Calculated properties

When a neutral Ti vacancy (site 4 of 4) in Ti2SiGe (P21/m) (32-atom cell) is calculated with PBE, the density of states within about 0.4 eV of the Fermi energy is 0.491 states/eV per atom.
When Ga on the Si site (site 4 of 9) in ordered Ge$_{0.5}$Si$_{4.5}$C$_{2}$ (Cm) (1 in 18) is calculated with GFN1-xTB (tight binding), the density of states within about 0.4 eV of the Fermi energy is 0.145 states/eV per atom.